Computed values

At the PBEsol + Boltzmann transport level, L10 PtZn (remark: the same calculation in r2SCAN missed its lab check) shows a ρa(295 K), phonon-limited of 3.51 uOhm cm, a c-axis phonon-limited resistivity at 295 K of 2.34 uOhm cm and a ρph,avg at 295 K (average over directions) of 3.01 uOhm cm.